Simulation summary

1. C$_{18}$H$_{20}$N$_{4}$O$_{8}$ [P$\bar{1}$]: r²SCAN+rVV10 Bader partial charge averaged over C sites 0.30 e, Bader partial charge averaged over H sites 0.16 e, Bader partial charge averaged over O sites -0.84 e, Bader partial charge averaged over N sites -0.49 e